Simulation summary

DFT-r2SCAN gives gallium antimonide (GaSb) [F-43m] (in uniaxial strain normal to (110), lateral lattice held) a length of the most stretched Ga–Sb bond at 0% tensile strain of 2.657 angstrom, a length of the most stretched Ga–Sb bond at 1.2% tensile strain of 2.672 angstrom, a length of the most stretched Ga–Sb bond at 3% tensile strain of 2.697 angstrom, a length of the most stretched Ga–Sb bond at 6% tensile strain of 2.740 angstrom, a length of the most stretched Ga–Sb bond at 9% tensile strain of 2.788 angstrom and a length of the most stretched Ga–Sb bond at 12% tensile strain of 2.837 angstrom.